DFT results

crystal & symmetry & observed & functional & remark & ΔEf [eV atom⁻¹] \\
\hline
NbWMoSe6 & P3m1 & - & PBEsol & doubtful: it includes the strain energy of another functional's geometry & -0.69 \\
CsRbSnI₆ & P4/nmm, #129 & - & PBEsol & - & -1.12 \\
Hf₄AuGeC₂ & P6̄m2, #187 & - & PBEsol & - & -0.83 \\
CsRbCd2Bi2 & P4mm & - & HSE06 & doubtful: it includes the strain energy of another functional's geometry & -0.39 \\
SnHg₂ZnTe₄ & P4̄m2, #115 & - & PBEsol & - & -0.12 \\
ScHfSn & P4/nmm, #129 & - & PBEsol & - & -0.55 \\
Ti₃CrC₄ & R3̄m, #166 & - & RPA@r2SCAN & doubtful: it includes the strain energy of another functional's geometry & -0.65 \\
Ni₃Si & Fm3̄m, #225 & Ni3Si (Pm-3m): formation enthalpy -149 kJ/mol (298 K) & r2SCAN & - & -0.37 \\
WRu6Ti5 & Cmmm & - & r2SCAN-L & doubtful: it includes the strain energy of another functional's geometry & -0.60 \\
Ba₂Ag₂Te₂Se & C2/m, #12 & - & r2SCAN & - & -1.28 \\
Mg₂La₃In & Cmmm, #65 & - & r2SCAN & - & -0.32 \\
Sn4Zn4SeSTe6 & P-1 & - & PBEsol & - & -0.25 \\
As2SeSBr2 & Pm & - & r2SCAN+D3(BJ) & - & -0.39 \\
Ca₂Ti₂O₅ & Pmmm, #47 & - & r2SCAN & - & -3.19 \\
CaCu2Si2 & I4/mmm & - & PBEsol & - & -0.44 \\
TlAgMnSnCl₆ & R3, #146 & - & LDA & - & -0.93 \\
ScSeCl₇ & P1, #1 & - & r2SCAN+D3(BJ) & - & -1.28 \\
Na₂O & P4₂/mnm, #136 & Na2O (α, cubic): formation enthalpy -418 kJ/mol (298 K) & MACE-MPA-0 (machine-learned potential) & - & -1.27 \\
SnSiCo₆Ge₄ & P6/mmm, #191 & - & mBEEF & doubtful: it includes the strain energy of another functional's geometry & -0.21 \\
TiMo2SiN2 & P4mm & - & vdW-DF-cx & doubtful: it includes the strain energy of another functional's geometry & -0.50 \\
Sr₂Ti₂As₂OF₂ & I4/mmm, #139 & - & PBEsol & - & -2.44 \\
C₄H₆N₁₀ & P2₁/c, #14 & - & PET-OMat-S (machine-learned potential) & doubtful: it includes the strain energy of another functional's geometry & -0.03 \\
C4Cl3CoO4Pb & R3 & - & r2SCAN+rVV10 & - & -0.79 \\
MgZrCo₂ & Fm3̄m, #225 & - & PBEsol & - & -0.19 \\
Ag₂CuSn & Fm3̄m, #225 & - & r2SCAN+rVV10 & - & 0.14 \\
Fe₂Ni₃Pd₄ & C2/m, #12 & - & HSE06 & doubtful: it includes the strain energy of another functional's geometry & -0.26 \\
Mn₃Co₄ & I4mm, #107 & - & MS1 & doubtful: it includes the strain energy of another functional's geometry & -0.11 \\
MgLa₂FeO₆ & C2/m, #12 & - & SCAN & doubtful: it includes the strain energy of another functional's geometry & -3.08 \\
GaSe & F4̄3m, #216 & GaSe (phase not stated): formation enthalpy -38.5 kcal/mol (298 K) & PBEsol & - & -0.16 \\
TaPd₂ & Immm, #71 & - & LAK & doubtful: it includes the strain energy of another functional's geometry & -0.30 \\
CuP2MoSe6 & C2/m & - & rev-vdW-DF2 & - & -0.10 \\
Si₃N & Cmmm, #65 & - & HSE06 & doubtful: it includes the strain energy of another functional's geometry & 0.56 \\